DFT results

At the r²SCAN level, SrPt in Fm-3m shows a ρ of 8.22 g/cm3, an E_compound − E_competing phases of 212 meV atom⁻¹ and a cohesive energy of the solid of 4.42 eV/atom.
According to r²SCAN, Zn15In2O18 in Amm2 has a ρ of 5.97 g/cm3, an E_compound − E_competing phases of 106 meV atom⁻¹ and a cohesive energy of the solid of 3.79 eV/atom.